DD-r2SCAN + one-dimensional multiphonon theory with HSE06 coupling run on beta-Ga2O3 (C2/m), Hf on Ga's site next to a vacancy of Ga, on the Ga site with 4 O neighbours at a mean 1.84 Å and the Ga site with 4 O neighbours at a mean 1.84 Å, net spin 1 μB at charge -1 and 0 μB at charge -2, in a metastable form at charge -2 (remark: it has rearranged away from the named sites; one charge is never the lowest (negative U); the host also self-traps holes; from an extrapolated curve; other routes probably dominate; such values missed their lab check badly, and real capture can be far faster) finished: direct multiphonon-emission cross section for valence-band hole capture at 300 K, q = -2 = 7.2e-19 cm²
LAK on r2SCAN geometries run on non-crystalline In–Ga–Zn oxide with [In]:[Ga]:[Zn] = 3:1:1, O atom (bonded to 3 In and 1 Zn at 1.95 to 2.28 Å), quenched sample no. 6, free of defects (remark: such values missed their lab check; a learned potential made the glass) finished: nuclear quadrupole coupling constant C_Q of ¹⁷O = 2.24 MHz
PBEsol on HSE06 geometries run on α-quartz SiO2 (P3221), As on Si's site next to S on O's site, charge 0, spin 1/2, about C1 symmetry, nucleus: S with 1 Si at 2.07 Å and 1 As at 2.34 Å, part of the defect and with the most spin finished: ³³S NQCC = 26.2 MHz, spin-up minus spin-down electron count in the atom's Voronoi cell = 0.414 electrons
optB88-vdW//rev-vdW-DF2 run on Si₃H₈(a) → SiH₃SiH₂(a) + SiH₃(a) on Si-terminated Mo₃Si(110) with 3.0 adsorbed CO per nm², 1.35 nm² of surface per periodic cell (remark: the same calculation in rev-vdW-DF2 missed its lab check on clean surfaces' barriers) finished: apparent activation barrier, referenced to the gas-phase reactant = -1.55 eV, E_TS(covered) − E_TS(clean), both relative to the gas phase = -0.03 eV
ωB97X-V run on TS of the ligand exchange RuCl₄(g) + Si₂H₆(g) → RuHCl₃(g) + SiH₃SiH₂Cl(g), S = 0 pathway finished: absolute frequency of the imaginary mode = 237 cm⁻¹, Ru–Si distance for the extra bond between the two reactants = 3.03 Å, Mayer bond order for the additional inter-reactant Ru-Si bond = 0.17, Hirshfeld charge of the first reactant fragment = -0.08 e
RPBE on rescaled rev-vdW-DF2 geometries run on one substitutional Sc at a first-layer Ti site on Si/Ti-terminated TiSi₂(131) (C54 structure), c > b > a cell setting (remark: the same calculation in rev-vdW-DF2 missed its lab check on pure metals) finished: reaction energy ΔE for host + Sc(s) → Sc-substituted host + Ti(s) = -0.40 eV, E_seg (vs. equivalent site 4.6 Å deep, negative when this site is preferred) = -1.14 eV
rev-vdW-DF2 run on cleavage of H₂O* into OH* and H* on the (101̄5) face of ruthenium predosed with 1.2 chd per square nanometre, 1.69 nm² cell, chd: 1,3-cyclohexadiene finished: r(O···H) of the scissile bond in the transition structure = 1.44 Å, modulus of the imaginary harmonic frequency of the transition structure on a rigid slab = 1148 cm⁻¹, net adsorbate charge at the transition state from Bader analysis = -0.37 e, zero-point energy contribution to the forward activation barrier = -0.20 eV
r2SCAN on HSE06 geometries run on HfO₂ (Pca2₁), complex formed by a C atom occupying an O lattice site and a Ti atom occupying a Hf lattice site, charge +1, spin 1/2, on the O site with 3 Hf at a mean 2.10 Å, about C1 symmetry, nucleus: O with 3 Hf at 2.04 to 2.12 Å, 2.64 Å from the atom with the most spin (remark: this charge is never the stable one; the electron may be partly the host's own) finished: nuclear quadrupole coupling constant of ¹⁷O = 1.76 MHz, spin-up minus spin-down electron count in the atom's Voronoi cell = 0.027 electrons